At the ωB97X-D3(BJ) level, an intermediate of the gas-phase silylation Rh(hfac)(CO)2 + SiHCl3 → Rh(SiCl3)(CO)2 + Hhfac (singlet, whose only reacting bonds are the old Rh-O and the new Rh-Si; Hhfac: hexafluoroacetylacetone (enol), hfac: hexafluoroacetylacetonate) shows a length of the Rh–O bond that is cleaved in the reaction of 2.05 Å, a rhodium-oxygen bond order from Mayer analysis for the bond that the reaction breaks of 0.70, a length of the H–Si bond that is cleaved in the reaction of 2.49 Å, a hydrogen-silicon bond order from Mayer analysis for the bond that the reaction breaks of 0.06, a distance between the Rh and Si atoms that become bonded in the reaction of 2.29 Å and a Mayer bond order of the Rh–Si bond formed in the reaction of 0.96.